Simulation summary

crystal & case & method & remark & min E_seg vs. interstitial solute in bulk Ir (E_seg < 0: segregation favored) [eV] \\
\hline
B at the Σ9 (221)[1-10] symmetric tilt grain boundary in fcc Ir & one solute atom per 0.89 nm² & PBEsol & the same calculation in r2SCAN missed its lab check & -1.90 \\